First-principles data

Within DFT (r2SCAN), Ir2CrTa [P4/mmm] is found to have a shear modulus of elasticity of 145 GPa, a modulus of elasticity in tension of 369 GPa, a Poisson ratio of 0.27, a D_calc of 17.3 g/cm3, a bulk modulus B of 270 GPa and an elastic anisotropy index Aᵁ of 0.38.

AuAg3Y2 [P4mm] was studied in DFT (r2SCAN), where its shear modulus of elasticity equals 33.5 GPa, its modulus of elasticity in tension equals 89.0 GPa, its Poisson ratio equals 0.33, its D_calc equals 9.14 g/cm3, its bulk modulus B equals 86.8 GPa and its elastic anisotropy index Aᵁ equals 1.0.